rev-vdW-DF2 predicts that the reaction Ti(cyclo[CCHCHCHCH])* → Ti* + cyclo[CCHCHCHCH]* on Si/Ti-terminated C54-TiSi2(131) (axes a < b < c) (remark: DFT didn't follow the whole path) has a stretched Ti-C bond length in the TS geometry (bond breaking) of 3.77 Å, a magnitude of the imaginary frequency at the transition state in the rigid-slab approximation of 23 cm^-1, a net Bader charge of the adsorbate at the transition state of -0.50 e and a zero-point energy correction to the forward activation energy of -0.05 eV.